First-principles data

1. Ni(C$_{2}$H$_{3}$N)(H$_{2}$O)$_{5}$²⁺ (aq), octahedral, triplet, ligand bound by 1 N; ligand, in any protonation state: acetonitrile: B3LYP-D4/C-PCM with no outer waters distance between nickel and the coordinating nitrogen of the ligand 2.032 angstrom, shortest nickel–water bond length 2.089 angstrom, greatest nickel–oxygen bond length to an aqua ligand 2.098 angstrom